Simulation summary

Within r²SCAN+rVV10 shifted to the HSE06 gap, orthorhombic ScTeCl in Pmmn is found to have a RI at 589 nm (along a) of 3.08, a RI at 589 nm (along b) of 3.28 and a c-axis refractive index at 589 nm of 2.57.

Within r²SCAN shifted to the HSE06 gap, Rb2PdH4 in P42/mnm is found to have an ordinary index n_o at 589 nm (E ⊥ c) of 1.74 and a c-axis refractive index at 589 nm of 1.76.

trigonal selenium in P3_221 was studied in r²SCAN+rVV10 shifted to the HSE06 gap, where its ordinary index n_o at 589 nm (E ⊥ c) equals 3.00 and its c-axis refractive index at 589 nm equals 3.95. Experimentally, Se (trigonal, P3121) has a refractive index of 3 (single crystal, at 589 nm, in the basal plane). Experimentally, Se (trigonal, class 32, P3121) has a refractive index of 3.41 (single crystal, at 10600 nm, along c).

Within r²SCAN shifted to the HSE06 gap, Li4HfTiO6 in C2 is found to have a n(589 nm, E ⊥ ab) of 1.94, a RI at 589 nm (along b) of 2.03 and a RI at 589 nm (along a) of 2.04.

Within r²SCAN+rVV10 shifted to the HSE06 gap, triclinic C10H13NO6 in P1 is found to have an index of refraction at 589 nm along a principal axis tilted 5° from b of 1.58, an index of refraction at 589 nm for light polarized 19° from the c-axis of 1.74 and a refractive index n at 35° from [100] (λ = 589 nm) of 1.78.

monoclinic BaOs2O8 in C2/m was studied in r²SCAN+rVV10 shifted to the HSE06 gap, where its refractive index n at 30° from [100] (λ = 589 nm) equals 2.15, its RI at 589 nm (along b) equals 2.19 and its index of refraction at 589 nm for light polarized 48° from the c-axis equals 2.32.

Within r²SCAN shifted to the HSE06 gap, orthorhombic CsIrNbO6 in Imma is found to have a RI at 589 nm (along a) of 2.71, a RI at 589 nm (along b) of 2.68 and a c-axis refractive index at 589 nm of 2.68.

monoclinic CaMn2Bi2 in P2_1/m was studied in r²SCAN shifted to the HSE06 gap, where its RI at 589 nm (along b) equals 3.82, its index of refraction at 589 nm for light polarized 39° from the c-axis equals 3.94 and its refractive index n at 43° from [100] (λ = 589 nm) equals 4.28.

monoclinic Li3Tl2Br5 in C2/m was studied in r²SCAN+rVV10 shifted to the HSE06 gap, where its c-axis refractive index at 589 nm equals 2.03, its RI at 589 nm (along b) equals 2.05 and its index of refraction for 589 nm light polarized perpendicular to the bc-plane equals 2.08.

tetragonal MgCd2ZnSe4 in I-4 was studied in r²SCAN+rVV10 shifted to the HSE06 gap, where its ordinary index n_o at 589 nm (E ⊥ c) equals 2.59 and its c-axis refractive index at 589 nm equals 2.57.

monoclinic C3H7N3O3S in P2_1/c was studied in r²SCAN+rVV10 shifted to the HSE06 gap, where its RI at 589 nm (along b) equals 1.57, its refractive index n at 17° from [100] (λ = 589 nm) equals 1.62 and its index of refraction at 589 nm for light polarized 21° from the c-axis equals 1.67.

K2Ca2OsO6 in C2/m was studied in r²SCAN shifted to the HSE06 gap, where its RI at 589 nm (along b) equals 1.12, its refractive index n at 18° from [100] (λ = 589 nm) equals 1.82 and its index of refraction at 589 nm for light polarized 35° from the c-axis equals 2.01.